With our DFT code (PBEsol), we obtain for AlN: AlN with 1 B, 1 Sc and 1 H added, and 2 Al removed, in charge state −1, structure 7a395b an energy from the start of -1.82 eV.

Calculations on ThPa9 [P4/nmm, no. 129] with PBEsol yield a volume of 24.1 Å³/atom.

Calculations on HgThV2O8 [I-4m2, no. 119] with r2SCAN+rVV10 yield a net magnetic moment of 0.00 μB/atom.

With HSE (25% exact exchange in Si, 33% in Ge) defect energies with mass action, we obtain for 650 °C-grown Si with 10^18/cm³ B doping a log10 of the holes per cm³ of 17.95, a log10 of the solubility per cm³ of 18.14 and a supersaturation of -0.0431 eV.

With HSE (33% exact exchange) defect and phase energies in mass action, we obtain for GaP–10% AlP solid solution with 10^19 cm⁻³ Be doping, grown at 1000 °C (anion share 0.4) a supersaturation of -0.175 eV.

With VASP (PBEsol with hybrid band edges), we obtain for 1100 °C-grown Si with 10^19.23/cm³ B doping a log10 of the holes per cm³ of 19.23, a log10 of the compensating charge per cm³ of 12.36 and a supersaturation of -0.260 eV.

Calculations on Zn3SbI3 [Amm2, no. 38] with HSE06 yield a theoretical band gap of 1.86 eV.

With r2SCAN, we obtain for Ru2AlSi2 [P4/mmm, no. 123] a density of 6.79 g/cm³, an energy above competing phases of 28 meV/atom, a cohesive energy of 5.78 eV/atom and a states at Fermi level of 0.35 per eV per atom.